Computed values

orthorhombic TiHfSr2O6 in Amm2 by DFT-PBEsol => cell parameter a 7.920 angstrom, lattice constant b 5.695 angstrom, unit-cell edge length c 5.738 angstrom, density ρ 6.385 g cm⁻³, average distance from each atom to its closest neighbor 2.072 angstrom, minimum distance from O to its nearest neighbors 1.862 angstrom
BiPS3, sheet by DFT-PBEsol => formation energy per atom -0.15 eV per atom
TiZrC2 in P4/mmm by PET-MAD-S 1.6 (machine-learned potential) => V/N 11.8 Å³/atom
rhombohedral SrCaNF in R3m, +0.5% equibiaxial strain in (0001) by HSE06@PBE => calculated minimum direct energy gap 2.960 eV